Calculated properties

| Crystal | Symmetry | Case | Method | Remark | Si-29 contact hyperfine constant [MHz] | Anisotropic ²⁹Si hyperfine constant b (A∥ = a + 2b) [MHz] |
|---|---|---|---|---|---|---|
| silicon | - | In_Si–C_Si, charge 0, spin 1/2, about Cs symmetry, nucleus: Si with 4 Si at 2.34 to 2.36 Å, 2.34 Å from the atom with the most spin, mean of 2 alike | r²SCAN on HSE06 geometries | the cell is far too small for this state; the isotropic part lacks core polarization | -4.39 | -3.37 |
| 4H-silicon carbide | P63mc | Mo_i defect, 4H polytype, charge +1, spin 1/2, about C3v symmetry, nucleus: Si with 4 C at 1.86 to 1.89 Å, 4.91 Å from the atom with the most spin, mean of 3 alike | PBEsol on HSE06 geometries | the isotropic part lacks core polarization | -7.34 | -0.43 |
| α-quartz SiO2 | P3221 | B on Si's site next to Zr on Si's site, charge 0, spin 1/2, about C1 symmetry, nucleus: Si with 4 O at 1.60 to 1.62 Å, 3.32 Å from the atom with the most spin | r²SCAN on HSE06 geometries | the isotropic part lacks core polarization | 0.86 | -0.31 |
| β-Si3N4 | P63/m | Bi on Si's site, charge -2, spin 1/2, about Cs symmetry, nucleus: Si with 4 N at 1.67 to 1.78 Å, 3.46 Å from the atom with the most spin, mean of 2 alike | DD-PBE0 on HSE06 geometries | the isotropic part lacks core polarization | 1.72 | -1.19 |
| zircon-type hafnium silicate | - | N_O–F_O, charge -1, spin 1/2, about Cs symmetry, nucleus: Si with 4 O at 1.64 to 1.68 Å and 1 Si at 2.64 Å, 2.64 Å from the atom with the most spin | DD-PBE0 on HSE06 geometries | this charge is never the stable one; the isotropic part lacks core polarization | -37.6 | -11.8 |